Simulation summary

isolated W adatom on single-layer WSe2
functional: r2SCAN+rVV10
nearest Se neighbor distance in the transition-state geometry of the most favorable hop: 2.72 Å
vertical distance above the clean surface's outermost atom at the saddle of the minimum-barrier hop: 2.16 Å
Bader partial charge at the lowest-barrier hop's transition state: 0.29 e
abs(ms) of the adatom from Hirshfeld partitioning, saddle point of the lowest-barrier hop: 4.98 Bohr magnetons